First-principles data

We ran SevenNet-0 (machine-learned potential) on GeTiO4 [Cc] (+2% biaxial strain in the (100) plane) and found that its cell volume per atom is 22.2 Å³/atom.